With r²SCANh, we obtain for Ba2Sr2GeTe2 (#43) a volume per atom of 37.4 Å^3/atom.
With optB86b-vdW, we obtain for CuBi (001) (#51) a specific surface energy of 0.25 J m-2.
With r²SCAN, we obtain for ThMn7Pt24 (Pm-3m) a magnetization M of 1.03 μB per atom.
Calculations on La4CuGaAs2F2 (#194) with r²SCAN yield a volume per atom of 23.6 Å^3/atom.